Pt(111)-supported Al4 cluster, most favorable stacked or standing-up configuration by r²SCAN+rVV10 => shortest Al-Al distance within the cluster 2.60 Å, shortest distance to a surface Pt atom 2.36 Å, net Bader charge on the cluster 4.13 e, net Hirshfeld spin moment on the cluster 0.2 μB, adhesion energy against the free cluster frozen in this shape (positive if bound) 12.81 eV
a 4-atom Al cluster on Si(111), with one CH3 on each top Si atom, lowest flat-lying form by r²SCAN+rVV10 => shortest Al-Al distance within the cluster 2.54 Å, shortest distance to a surface H atom 3.34 Å, net Bader charge on the cluster 0.06 e, net Hirshfeld spin moment on the cluster 2.0 μB, adhesion energy against the free cluster frozen in this shape (positive if bound) 0.37 eV
Ru(0001)-supported Al4 cluster, lowest in energy among the flat-lying isomers by r²SCAN+rVV10 => shortest Al-Al distance within the cluster 2.70 Å, shortest distance to a surface Ru atom 2.46 Å, net Bader charge on the cluster 4.42 e, net Hirshfeld spin moment on the cluster 0.0 μB, adhesion energy against the free cluster frozen in this shape (positive if bound) 12.96 eV
a 3-atom Al cluster on bare α-Al2O3(0001), lowest heaped or upright form by r²SCAN+rVV10 => shortest Al-Al distance within the cluster 2.47 Å, shortest distance to a surface O atom 1.84 Å, net Hirshfeld spin moment on the cluster 0.9 μB, adhesion energy against the free cluster frozen in this shape (positive if bound) 5.13 eV
supported Al_5 cluster on bare TiN(100), lowest in energy among the flat-lying isomers by r²SCAN+rVV10 => shortest Al-Al distance within the cluster 2.83 Å, shortest distance to a surface N atom 1.94 Å, net Bader charge on the cluster 1.98 e, net Hirshfeld spin moment on the cluster 0.0 μB, adhesion energy against the free cluster frozen in this shape (positive if bound) 9.56 eV